Calculated properties

Within PET-OMAD-S (machine-learned potential), monoclinic Sc8AgGa2 (space group C2/m) (remark: without LO-TO splitting) is found to have a highest Γ-point phonon frequency of 244 cm-1.